Simulation summary

the gas-phase abstraction SiH2I2 + SiCl3 → SiH2I + SiCl3I; ωB97X-D3(BJ); new Si–I bond length in the second product 2.39 Å; second-product Mayer bond order for the newly created Si–I bond 1.24; Hirshfeld charge of the silicon atom in the second product 0.29 e
transition state for the gas-phase protolysis reaction SiH₂INH₂ + NH₃ → SiH₂(NH₂)₂ + HI, step 2 of 2 on the singlet surface; ωB97X-D3(BJ); scissile Si–I bond distance 3.98 Å; bond order (Mayer) of the Si–I bond broken on going from reactants to products 0.03; scissile H–N bond distance 1.57 Å; bond order (Mayer) of the H–N bond broken on going from reactants to products 0.19; silicon–nitrogen distance for the bond that the reaction forms 1.77 Å; bond order (Mayer) of the Si–N bond formed on going from reactants to products 0.99